InPt2Ta2 (I4/mmm) by BEEF-vdW -> volume 18.4 Å³/atom
Be5Se2Te3 (I-4m2), at 3 GPa by mBJ -> theoretical smallest direct gap 2.607 eV
ScCaS2 (P4/mmm) by HSE06 hybrid DFT (remark: doubtful: it includes the strain energy of another functional's geometry) -> formation energy -2.08 eV/atom
AlAuSiSe4 (I-4) by vdW-DF3-opt1 -> lowest optical phonon at the zone centre (negative if imaginary) 35.01 cm⁻¹
ordered Cu2SnSTe1.5Se0.5 (P1) by DFT-LDA (remark: doubtful: it includes the strain energy of another functional's geometry) -> energy of mixing from Cu2SnSSe2 and Cu2SnSTe2 in the Cmc21 structure 4.718 meV/atom
Hf2SrRa2O7 (I4/mmm) by DFT (PBEsol) -> theoretical band gap 3.64 eV
Al3In3P2As4 (P3m1) by rMS-RPBEl -> formation energy -0.37 eV/atom
ordered In0.5Ga0.5BN2 (R3m) by DFT (PBEsol) -> elastic constant C13 112.8 GPa, elastic constant C33 612.7 GPa, elastic constant C44 72.95 GPa, Poisson's ratio (Hill average) 0.384, Vickers hardness (empirical estimate) 8.156 GPa